Simulation summary

Task: estimate the r²SCAN+rVV10 result for the reaction Si3H8(g) → SiH(SiH3)2* + H* (dissociative adsorption; SiH(SiH3)2 goes to the Ge atom and H to the Si atom) at neighbouring atoms of two dimers in one row (bare Si and bare Ge) on clean Si(001) 2×1 (2.36 nm² cell) (remark: a state with two lone dangling bonds may have a lower, spin-polarized form).
Answer: new Si-Ge bond length in the product 2.39 angstrom and new H-Si bond length in the product 1.49 angstrom

Q: What does r²SCAN+rVV10 give for the reaction Si4H10(g) → Si2H5* + Si2H5* (dissociative adsorption) at the two atoms of one dimer (bare Ge and bare Ge) on otherwise hydrogen-covered germanium (001)-(2×1) surface (2.56 nm² cell)?
A: The shorter of the two new Si-Ge bond distances in the product is 2.38 angstrom and the r(Si-Ge) of the longer of the two newly formed bonds in the final state is 2.39 angstrom.